First-principles data

| formula | case | theory | remark | C 1s binding energy shift relative to C bonded to 2 O in gas-phase CO2 [eV] |
|---|---|---|---|---|
| amorphous SiO2 with 4.1 Si-CH3 groups/nm² | C atom (in CO2; bonded to 2 O, and to C of the surface) of reacted CO2 (turned into C2H3O2 (with CH3 from the slab, on Si)), coverage 0.69 per nm² | PBEsol ΔSCF on r2SCAN+rVV10 geometries | not checked against measurements; one small patch, and a learned potential made the glass; other products may be lower | -3.55 |